First-principles data

| Crystal | Space group | Method | Result | measured |
|---|---|---|---|---|
| H₄MgSr | Cmc2₁ | r2SCAN+rVV10 | mass density 2.62 g/cm³; atomisation energy per atom 2.69 eV per atom | - |
| Ca₂Si₃Zn | Imm2 | DFT (r2SCAN) | mass density 3.07 g/cm³; energy above the convex hull of competing phases 10 meV atom⁻¹; atomisation energy per atom 3.76 eV per atom; D(E_F) 0.26 per eV per atom | - |
| I₆KNaSn₂ | R3 | DFT (r2SCAN) | mass density 4.07 g/cm³; atomisation energy per atom 2.53 eV per atom | - |
| ZrW₂O₈ (zirconium tungstate) | P3̄m1 | DFT (r2SCAN) | mass density 5.29 g/cm³; energy above the convex hull of competing phases 52 meV atom⁻¹; atomisation energy per atom 6.68 eV per atom | ZrW2O8 (cubic, P213): density = 5210 kg/m³ |
| La2Zn5Pb | Cmcm | DFT (r2SCAN) | mass density 7.68 g/cm³; energy above the convex hull of competing phases 8 meV atom⁻¹; atomisation energy per atom 2.73 eV per atom; D(E_F) 0.46 per eV per atom | - |
| AgAlI₄ | I4̄ | r2SCAN+rVV10 | mass density 4.63 g/cm³; energy above the convex hull of competing phases -33 meV atom⁻¹; atomisation energy per atom 2.73 eV per atom | - |
| BBeW | P6₃/mmc | DFT (r2SCAN) | mass density 12.22 g/cm³; atomisation energy per atom 6.27 eV per atom; D(E_F) 0.259 per eV per atom | - |
| Rb2CdGe4 | Imm2 | r2SCAN+rVV10 | mass density 3.80 g/cm³; energy above the convex hull of competing phases 54 meV atom⁻¹; atomisation energy per atom 2.87 eV per atom | - |
| ClISi | C2/m | r2SCAN+rVV10 | mass density 3.24 g/cm³; energy above the convex hull of competing phases 66 meV atom⁻¹; atomisation energy per atom 3.26 eV per atom | - |
| BLiNi | Cmcm | DFT (r2SCAN) | mass density 3.79 g/cm³; atomisation energy per atom 4.28 eV per atom; D(E_F) 0.43 per eV per atom | - |
| Lu2GeTe | R-3m | r2SCAN+rVV10 | mass density 8.95 g/cm³; energy above the convex hull of competing phases -41 meV atom⁻¹; atomisation energy per atom 5.21 eV per atom; D(E_F) 0.11 per eV per atom | - |
| LuH3 | Fm-3m | DFT (r2SCAN) | mass density 9.55 g/cm³; energy above the convex hull of competing phases 116 meV atom⁻¹; atomisation energy per atom 3.40 eV per atom; D(E_F) 0.07 per eV per atom | LuH3 (hexagonal, P-3c1): density = 8.36 g/cm³ |